With HISS, we obtain for an O vacancy with added F near the interface of amorphous Al2O3 on amorphous InGaZnO4 (0.2 Å into the amorphous InGaZnO4 from interface 1) (remark: one site in one model; not checked against measurements) a detachment energy of fluorine as a free atom, with the charge state staying at +1 of 6.17 eV and an energy released on binding a free F atom, with the Fermi level at the conduction-band minimum of amorphous InGaZnO<sub>4</sub> of 5.31 eV.
With HISS, we obtain for O vacancy with added F near the amorphous SiO<sub>2</sub>/amorphous InGaZnO<sub>4</sub> interface (1.6 Å into the amorphous SiO2 from interface 1) (remark: one site in one model; includes a wider rearrangement of the stack; not checked against measurements) an E<sub>bind</sub> of F (isolated-atom reference, positive = stable against loss of the atom), E<sub>F</sub> at the amorphous InGaZnO<sub>4</sub> VBM of 2.66 eV, a binding energy of F relative to a free F atom (positive if bound), Fermi level at midgap of amorphous InGaZnO<sub>4</sub> of 4.44 eV and an energy released on binding a free F atom, with the Fermi level at the conduction-band minimum of amorphous InGaZnO<sub>4</sub> of 6.22 eV.
Calculations on O vacancy with added F near the amorphous HfO<sub>2</sub>/amorphous In<sub>2</sub>O<sub>3</sub> interface (1.3 Å into the amorphous In2O3 from interface 1) with HISS (remark: one site in one model; a nearby site is lower; a lower state of another sort isn't counted; a lower structure may be missing; not checked against measurements) yield an E<sub>bind</sub> of F (isolated-atom reference, positive = stable against loss of the atom), E<sub>F</sub> at the amorphous In<sub>2</sub>O<sub>3</sub> VBM of 1.98 eV, a binding energy of F relative to a free F atom (positive if bound), Fermi level at midgap of amorphous In<sub>2</sub>O<sub>3</sub> of 3.46 eV and an energy released on binding a free F atom, with the Fermi level at the conduction-band minimum of amorphous In<sub>2</sub>O<sub>3</sub> of 4.95 eV.
With HISS, we obtain for O vacancy with added F near the amorphous HfO<sub>2</sub>/amorphous InGa<sub>3</sub>Zn<sub>2</sub>O<sub>8</sub> interface (0.7 Å into the amorphous InGa3Zn2O8 from interface 2) (remark: one site in one model; a lower structure may be missing; not checked against measurements) an E<sub>bind</sub> of F (isolated-atom reference, positive = stable against loss of the atom), E<sub>F</sub> at the amorphous InGa<sub>3</sub>Zn<sub>2</sub>O<sub>8</sub> VBM of 1.79 eV, a binding energy of F relative to a free F atom (positive if bound), Fermi level at midgap of amorphous InGa<sub>3</sub>Zn<sub>2</sub>O<sub>8</sub> of 3.69 eV and an energy released on binding a free F atom, with the Fermi level at the conduction-band minimum of amorphous InGa<sub>3</sub>Zn<sub>2</sub>O<sub>8</sub> of 5.60 eV.
With r²SCAN, we obtain for O vacancy with added F near the amorphous Al<sub>2</sub>O<sub>3</sub>/amorphous InGaZn<sub>4</sub>O<sub>7</sub> interface (0.2 Å into the amorphous InGaZn4O7 from interface 2) (remark: one site in one model; a lower structure may be missing; includes a wider rearrangement of the stack; not checked against measurements) an E<sub>bind</sub> of F (isolated-atom reference, positive = stable against loss of the atom), E<sub>F</sub> at the amorphous InGaZn<sub>4</sub>O<sub>7</sub> VBM of 4.68 eV, a binding energy of F relative to a free F atom (positive if bound), Fermi level at midgap of amorphous InGaZn<sub>4</sub>O<sub>7</sub> of 5.34 eV and an energy released on binding a free F atom, with the Fermi level at the conduction-band minimum of amorphous InGaZn<sub>4</sub>O<sub>7</sub> of 6.00 eV.
With r²SCAN, we obtain for O vacancy with added F near the amorphous HfO<sub>2</sub>/amorphous InGaZn<sub>4</sub>O<sub>7</sub> interface (0.6 Å into the amorphous InGaZn4O7 from interface 1) (remark: one site in one model; not checked against measurements) a detachment energy of fluorine as a free atom, with the charge state staying at +1 of 6.35 eV.
With HISS, we obtain for a near-interfacial C DB (three back bonds to Si) with added F in model 3 of a stack of SiO<sub>2</sub> on {0001}-oriented 4H-SiC (0.9 Å into the 4H-SiC from interface 2, the C face, (000-1), of 4H-SiC against SiO2) (remark: one site in one model; the site was built around H, so may be tight; a lower structure may be missing; a nearby site is lower; a lower state of another sort isn't counted; includes a wider rearrangement of the stack; not checked against measurements) an energy released on binding a free F atom with the Fermi level at the bottom of the 4H-SiC conduction band of 2.81 eV.
Calculations on a Ga dangling bond (backed by two As and one O) with added F near the interface of Al2O3 on cation-terminated In0.5Ga0.5As(001) (0.4 Å into the In0.5Ga0.5As from interface 1, the upper cation-terminated (001) face of In0.5Ga0.5As against Al2O3) with HSE06 (remark: one site in one model; the site was built around H, so may be tight; a lower structure may be missing; not checked against measurements) yield a detachment energy of fluorine as a free atom, with the charge state staying at 0 of 5.24 eV, an E<sub>bind</sub>(F) (relative to the isolated atom, ε<sub>F</sub> at the VBM of In<sub>0.5</sub>Ga<sub>0.5</sub>As, positive if exothermic) of 4.39 eV, an E<sub>bind</sub>(F) (isolated-atom reference, exothermic positive, E<sub>F</sub> at midgap of In<sub>0.5</sub>Ga<sub>0.5</sub>As) of 4.65 eV and an E<sub>bind</sub>(F) (isolated-atom reference, exothermic positive, E<sub>F</sub> = E<sub>CBM</sub> of In<sub>0.5</sub>Ga<sub>0.5</sub>As) of 4.91 eV.
Calculations on O vacancy with added F near the amorphous HfO<sub>2</sub>/amorphous In<sub>3</sub>GaZn<sub>2</sub>O<sub>8</sub> interface (0.1 Å into the amorphous HfO2 from interface 1) with HISS (remark: one site in one model; a lower structure may be missing; not checked against measurements) yield an E<sub>bind</sub> of F (isolated-atom reference, positive = stable against loss of the atom), E<sub>F</sub> at the amorphous In<sub>3</sub>GaZn<sub>2</sub>O<sub>8</sub> VBM of 1.74 eV, a binding energy of F relative to a free F atom (positive if bound), Fermi level at midgap of amorphous In<sub>3</sub>GaZn<sub>2</sub>O<sub>8</sub> of 3.33 eV and an energy released on binding a free F atom, with the Fermi level at the conduction-band minimum of amorphous In<sub>3</sub>GaZn<sub>2</sub>O<sub>8</sub> of 4.92 eV.
With HSE06, we obtain for an O vacancy with added F near the interface of amorphous Al2O3 on amorphous In3GaZn2O8 (0.4 Å into the amorphous Al2O3 from interface 1) (remark: one site in one model; a lower structure may be missing; not checked against measurements) an E<sub>bind</sub> of F (isolated-atom reference, positive = stable against loss of the atom), E<sub>F</sub> at the amorphous In<sub>3</sub>GaZn<sub>2</sub>O<sub>8</sub> VBM of 2.34 eV, a binding energy of F relative to a free F atom (positive if bound), Fermi level at midgap of amorphous In<sub>3</sub>GaZn<sub>2</sub>O<sub>8</sub> of 3.47 eV and an energy released on binding a free F atom, with the Fermi level at the conduction-band minimum of amorphous In<sub>3</sub>GaZn<sub>2</sub>O<sub>8</sub> of 4.60 eV.
With r²SCAN, we obtain for a Si dangling bond (backed by two Si and one O) with added F near the interface of HfO2/SiO2 on Si(001) (0.5 Å into the Si from interface 4, the lower (001) face of Si against SiO2) (remark: one site in one model; the site was built around H, so may be tight; a lower structure may be missing; not checked against measurements) a detachment energy of fluorine as a free atom, with the charge state staying at 0 of 6.36 eV, a binding energy E<sub>b</sub> with respect to a free F atom (E<sub>F</sub> at the Si VBM, E<sub>b</sub> > 0 if bound) of 6.36 eV, a binding energy E<sub>b</sub> with respect to a free F atom (E<sub>F</sub> at Si mid-gap, E<sub>b</sub> > 0 if bound) of 6.36 eV and an E<sub>b</sub> vs. free F atom (E<sub>F</sub> = E<sub>C</sub> of Si, positive if bound) of 6.36 eV.
Calculations on a Si dangling bond (backed by three Si, a model of the Pb1 centre) with added F near the interface of Si<sub>4</sub>O<sub>5</sub>N<sub>2</sub> on (001)-oriented Si (1.1 Å into the Si from interface 2) with HISS (remark: one site in one model; the site was built around H, so may be tight; a lower structure may be missing; not checked against measurements) yield a detachment energy of fluorine as a free atom, with the charge state staying at 0 of 5.43 eV, a binding energy E<sub>b</sub> with respect to a free F atom (E<sub>F</sub> at the Si VBM, E<sub>b</sub> > 0 if bound) of 5.21 eV, a binding energy E<sub>b</sub> with respect to a free F atom (E<sub>F</sub> at Si mid-gap, E<sub>b</sub> > 0 if bound) of 5.43 eV and an E<sub>b</sub> vs. free F atom (E<sub>F</sub> = E<sub>C</sub> of Si, positive if bound) of 5.43 eV.